Calculated properties

[DFT-r2SCAN] zircon-type hafnium silicate, silicon on the hafnium site next to silicon on the hafnium site (remark: some electrons of Si_Hf–Si_Hf(-4) may be the host's own; Si_Hf–Si_Hf(-4) may not be converged): trap level E_t − E_v (4-/2-) = 5.91 eV
[DFT-r2SCAN] zinc blende indium phosphide, interstitial carbon (Cᵢ) diffusion, q=+2: migration barrier in all three dimensions = 1.17 eV